KO₃Br in R3m, rhombohedral; PBEsol; directional harmonic mean hole mass ⟨1/mh*⟩⁻¹: 1.284 m_e